When F on O's site in amorphous InGaZnO4 of low density (4.75 g/cm³) (at an O site originally bonded to Ga at 1.82 Å, In at 2.06 Å, In at 2.11 Å) is calculated with HSE06 (relaxed in HSE06) (remark: a learned potential made the glass; not checked against measurements; one site in one model), the reaction energy E_r for occupying the vacant O site from ½F2 (charge state going from 0 to +1, electron chemical potential at the CBM, negative if downhill) is -3.84 eV and the reaction energy E_r for occupying the vacant O site from ½F2 (charge state going from +2 to +1, electron chemical potential at the CBM, negative if downhill) is -4.45 eV.